Formula  Space group  System  Functional  Remark  Result
zirconium disilicide  #15  Cd replacing Zr, on 1 of 10 sublattice sites  MS-B86bl  -  density of states within about 0.4 eV of the Fermi level 0.231 states/eV per atom
CaAgGe2  Pnma  Y substituting for Ca, 1 in 8  r2SCAN  -  lattice constant a 6.946 Å; lattice constant b 4.368 Å; lattice constant c 11.16 Å; mean distance from the doped site to its 14 nearest neighbours 3.312 Å; change in volume per atom -0.873 %
Al2ScSi2  #164  Mn replacing Sc, with 7.14% manganese  HSE06  -  spin polarisation near the Fermi level -2.36 %; net spin moment of the cell 4.526 μB; largest spin moment on one atom 4.485 μB
ordered AlAs0.625Sb0.375  #1  Sn replacing Sb (site 3 of 3), on 1 of 6 sublattice sites  PBEsol  doubtful  substitution energy 1.06 eV